First-principles data

Formula	Symmetry	Functional	Result
ScCoNi2Ga4	R-3m	DFT-r2SCAN	nickel electric field gradient (EFG) asymmetry parameter 0.00; magnitude of the Ni quadrupole coupling constant 2.23 MHz; highest pure quadrupole resonance frequency of nickel 1.12 MHz
C7H13ClOPdS	P-1, triclinic	r2SCAN+rVV10	mean Bader effective charge Q_B of Pd 0.46 e; mean Bader effective charge Q_B of H 0.05 e; mean Bader effective charge Q_B of C 0.08 e; mean Bader effective charge Q_B of O -1.22 e; mean Bader effective charge Q_B of S 0.09 e; mean Bader effective charge Q_B of Cl -0.54 e
Fr2CrSe2	Ibam, orthorhombic	r2SCAN+rVV10	electron band mass 7.80 m₀
LaIr5	P6/mmm, hexagonal	DFT-r2SCAN	ε_2^inter(3 eV) 15; ε_2^inter(5 eV) 8.7